1. AgTi2 in #139: DFT-r2SCAN K0 121 GPa
2. Bi3LaS6 in #11: r2SCAN+rVV10 K0 47 GPa
3. Al3Mn2 in #213: DFT-r2SCAN K0 85 GPa
4. SrMnN2 in P21/c: DFT-r2SCAN K0 92 GPa
5. Sr3As14 in P21/c: DFT-r2SCAN K0 22 GPa
6. BiMg2O4 in #227: DFT-r2SCAN K0 134 GPa
7. C3NbTi2 in #164: DFT-r2SCAN K0 279 GPa
8. IrLaO3 in #62: DFT-r2SCAN K0 202 GPa